Pt12AuSb3 [P4/mmm] / r2SCAN meta-GGA / real part of the dielectric constant at a wavelength of 633 nm 6.3 / ε2 at 633 nm 32
Ta4Nb3Sn [#123] / r2SCAN meta-GGA / real part of the dielectric constant at a wavelength of 633 nm -3.7 / ε2 at 633 nm 24
SrSeF [#71] / r2SCAN meta-GGA / real part of the dielectric constant at a wavelength of 633 nm 14 / ε2 at 633 nm 0.47
HfZr2NiIr2Ga3 [#38] / r2SCAN meta-GGA / real part of the dielectric constant at a wavelength of 633 nm 6.6 / ε2 at 633 nm 24